BLYP gives a (001) slab of CaSr₈ (I4/mmm) (5.9 Å thick film) a surface energy σ of 0.4 J/m².
optB86b-vdW gives a (101) slab of Co₂LaAs₂ (I4/mmm) (3.7 Å thick film) (remark: doubtful: it includes the strain energy of another functional's geometry) a surface energy σ of 1.3 J/m².
HSE06 gives a (101̄0) slab of Al₆Sc₂Y (P6/mmm) (20.1 Å thick film) (remark: doubtful: it includes the strain energy of another functional's geometry) a surface energy σ of 1.3 J/m².
MACE-MPA-0 (machine-learned potential) predicts that the (100) surface of Ru2CuO6 (P42/mnm) (9.0 Å film) has a surface energy σ of 0.7 J/m².
MACE-MPA-0 (machine-learned potential) predicts that a (100) slab of PtCs₃O₄ (I4/mmm) (6.7 Å thick film) has a surface energy σ of 0.3 J/m².
CHGNet 0.3.0 (machine-learned potential) predicts that a (100) slab of TaHfVO₆ (P4₂nm) (4.7 Å thick film) has a surface energy σ of 0.9 J/m².
LDA gives a (100) slab of PtRh₂ (Pnma) (10.8 Å thick film) (remark: doubtful: it includes the strain energy of another functional's geometry) a surface energy σ of 2.8 J/m².
PBEsol predicts that a (110) slab of CuAg₄ (C2/c) (8.7 Å thick film) has a surface energy σ of 1.2 J/m².
WC gives a (110) slab of ZrCu₂S₃ (C2/m) (10.9 Å thick film) (remark: doubtful: it includes the strain energy of another functional's geometry) a surface energy σ of 0.7 J/m².
PBEsol predicts that a (110) slab of Ga₄PtY (Cmcm) (8.1 Å thick film) has a surface energy σ of 1.3 J/m².
HSE06 predicts that a (112̄0) slab of GaCuSr₂ (R3m) (6.5 Å thick film) (remark: doubtful: it includes the strain energy of another functional's geometry) has a surface energy σ of 0.6 J/m².
WC gives a (100) slab of CuLi₄NBr₂ (Immm) (3.6 Å thick film) (remark: doubtful: it includes the strain energy of another functional's geometry) a surface energy σ of 0.8 J/m².
r2SCAN predicts that the (10-10) surface of C14 TiZn2 (P63/mmc) (13.0 Å film) has a surface energy σ of 1.7 J/m².
PET-OMat-S (machine-learned potential) gives a (112̄0) slab of Ir (R3̄m) (10.8 Å thick film) a surface energy σ of 2.7 J/m².
PBEsol predicts that a (101) slab of Th₂Ge (I4/mcm) (9.3 Å thick film) has a surface energy σ of 1.4 J/m².
r2SCAN predicts that a (101) slab of Ni₄Rh₅ (I4/mmm) (9.9 Å thick film) has a surface energy σ of 2.4 J/m².
HSE06 gives a (010) slab of IrV₅ (Cmmm) (12.5 Å thick film) (remark: doubtful: it includes the strain energy of another functional's geometry) a surface energy σ of 3.4 J/m².
MACE-MPA-0 (machine-learned potential) predicts that a (100) slab of GaAu₅Ba₂ (I4mm) (13.0 Å thick film) (remark: doubtful: the cells may differ in a second way, such as a distortion that only some of them made, so their differences needn't come from the stated change) has a surface energy σ of 0.6 J/m².
PBEsol gives the (11-20) surface of MnPtGe (P-6m2) (8.5 Å film) a surface energy σ of 1.5 J/m².
MACE-MPA-0 (machine-learned potential) predicts that the (001) surface of AuAg4 (I4/mmm) (10.3 Å film) has a surface energy σ of 0.8 J/m².
r2SCAN+D4 predicts that the (001) surface of Sr5Ca2 (C2/m) (9.1 Å film) has a surface energy σ of 0.5 J/m².
SG4 gives the (010) surface of Cu2GeS3 (Imm2) (5.5 Å film) (remark: doubtful: it includes the strain energy of another functional's geometry) a surface energy σ of 0.3 J/m².
EAM (force field) gives the (100) surface of PtCu2Al (I-4m2) (3.7 Å film) a surface energy σ of 1.9 J/m².
HSE06 gives a (110) slab of NiIr₄W₅ (P4/mmm) (5.8 Å thick film) (remark: doubtful: it includes the strain energy of another functional's geometry) a surface energy σ of 3.8 J/m².
MACE-MPA-0 (machine-learned potential) predicts that a (100) slab of Bi₂VTi₄ (I4/mcm) (10.4 Å thick film) has a surface energy σ of 1.1 J/m².
PBEsol predicts that a (100) slab of VLaO₄ (P4/nbm) (5.7 Å thick film) has a surface energy σ of 0.4 J/m².
r2SCAN+SOC predicts that the (11-20) surface of HfTiN2 (R-3m) (4.6 Å film) (remark: doubtful: it includes the strain energy of another functional's geometry) has a surface energy σ of 3.1 J/m².
HSE06 predicts that a (0001) slab of PdPt₃ (P6₃/mmc) (4.6 Å thick film) (remark: doubtful: it includes the strain energy of another functional's geometry) has a surface energy σ of 1.3 J/m².
vdW-DF2 predicts that a (110) slab of C1b RhMnSb (8.5 Å thick film) (remark: doubtful: it includes the strain energy of another functional's geometry) has a surface energy σ of 0.9 J/m².
EAM (force field) gives a (110) slab of ordered Zr₀.₂Ti₀.₈Fe (P4/mmm) (6.3 Å thick film) a surface energy σ of 1.9 J/m².
BEEF-vdW gives the (100) surface of ZrTi4Ir (C2/m) (12.1 Å film) (remark: doubtful: it includes the strain energy of another functional's geometry) a surface energy σ of 2.4 J/m².
PBEsol predicts that a (112̄0) slab of ordered Ba₀.₅Sr₀.₅O (P6̄m2) (5.5 Å thick film) has a surface energy σ of 0.9 J/m².